Simulation summary

Task: estimate the DFT (LDA) result for two GaSe-type Ga2SSe layers, S-Ga-Ga-Se (from the bottom) on Se-Ga-Ga-S (from the bottom), AbbA CbbC stacked (sites lettered from the bottom, anions in capitals) (remark: not checked against measurements).
Answer: energy relative to AbbA BaaB stacking -1.49 meV per unit cell, interlayer spacing between the facing atomic planes 2.917 Å, interlayer shear mode of rigid layers 17.5 cm-1 and interlayer breathing mode of rigid layers 25.9 cm-1

Task: estimate the r²SCAN with HSE06 band edges result for interstitial Co in cubic Sc2O3 (remark: a lower state may be missing; a charge may not be stable).
Answer: lowest stable charge -3 e